Ni3Sn2Sb2 in C2/m, under biaxial strain of -1% in the (001) plane | r2SCAN meta-GGA | mean atomic volume: 18 Å³/atom
HfTaMoSi6 in P2 | DFT (PBEsol) | E_form: -0.6 eV atom⁻¹
NbWC in P3m1 | PET-OMAD-S (machine-learned potential) (remark: without LO-TO splitting) | ω_max(Γ): 643 cm⁻¹
SrMnSn2 in I4/mmm | DFT (PBE) (remark: not the ground state) | a-axis length: 4.454 Å | c lattice constant: 22.95 Å | crystallographic density D_x: 5.543 g/cm^3 | mean distance to the closest neighbouring atom: 2.995 Å